| Compound | Space group | Case | Method | Remark | Result |
|---|---|---|---|---|---|
| KInTe2 (potassium indium telluride) | #140 | - | r²SCANh | - | E_form -0.93 eV atom⁻¹ |
| Os-Ir compound Os3Ir | #194 | - | r2SCAN | - | E_form 0.00 eV atom⁻¹ |
| TlIn7P8S32 | P-4 | (110) surface | r²SCAN+rVV10 | - | semilocal electron affinity χ = E_vac − E_C 4.80 eV; ionization potential (semilocal DFT) 6.81 eV |
| Sr4H2O3 | R-3m | - | r2SCAN | - | E_form -2.09 eV atom⁻¹ |
| TlIn5Hf2(BO3)8 | R-3 | - | r2SCAN | - | ion-clamped dielectric constant (r²SCAN) 3.45 |
| W2Tc3 | P42/mnm | (310) surface | r2SCAN | - | work function Φ 4.57 eV |
| AlSiCN | #156 | - | r2SCAN | - | mass density 3.25 g/cm3; cohesion energy 6.09 eV atom⁻¹ |
| Ag3CrF6 (silver chromium fluoride) | #167 | (01-12) face | r2SCAN | on (01−12), next to Ag and F | r2SCAN H2(g) dissociative chemisorption barrier 0.2 eV; r2SCAN activation energy for dissociation of adsorbed H2 0.44 eV; DFT-r2SCAN transition-state energy for bond cleavage in H2 0.20 eV; r²SCAN co-adsorption energy of adjacent H2 fragments -0.06 eV |
| RaB2O4 | #167 | - | r²SCAN+rVV10 | - | E_form -2.88 eV atom⁻¹ |
| YFe2O5 (yttrium iron oxide) | #55 | - | r²SCAN+U | - | mass density 5.17 g/cm3; signed distance to the hull of all other phases (positive above) 35 meV/atom |
| PbMg4Zn14Sn3Te2O32 | C2 | Li on Zn's site | the study of a defect (r²SCAN, against HSE06's band edges, with one trapped carrier's self-interaction removed) | - | dopant defect formation energy with E_F at the centre of the gap 0.56 eV |
| CsBaHO | F-43m | - | r2SCAN | - | theoretical lowest direct bandgap 3.45 eV; theoretical band gap in the presence of spin-orbit coupling 3.01 eV |
| Ni2BeSi (nickel beryllium silicide) | #4 | - | r2SCAN | - | E_form -0.52 eV atom⁻¹ |
| Zn13VO14 (zinc vanadium oxide) | #143 | (12-30) face | r2SCAN | on the Zn6VO7 side of (12−30), N next to V, H to Zn | r2SCAN activation energy for dissociation of adsorbed NH3 1.11 eV; DFT-r2SCAN transition-state energy for bond cleavage in NH3 -0.25 eV; r²SCAN co-adsorption energy of adjacent NH3 fragments -1.37 eV |
| Mg-Co-Ir compound MgCoIr | #63 | - | PBEsol | - | E_form -0.19 eV atom⁻¹ |
| BaSi2O5 | #64 | - | r2SCAN | - | bulk elastic modulus 121 GPa |